Computed values

Formula	System	Theory	Remark	net growth per cycle (GPC) of Sc at 400 °C [atoms/nm²]
ScSi thermal ALD (ScCl3 pulse, then SiHCl3 pulse, then H2 pulse) on the Sc/Si-terminated (010) face of ScSi, axes c < a < b	doses: 10 Pa for 2 s then 100 Pa for 10 s then 100 Pa for 10 s, with 5 s purges	a mean-field microkinetic model on rev-vdW-DF2 (worse than guessing on published processes)	this model missed its lab check; the model has no silicide that is richer in Si; some by-products' volatility is assumed; saturation is unsure, as dense layers rebuild the surface; no growth of ScSi; that may be false, as this functional puts deposition too far uphill	0.00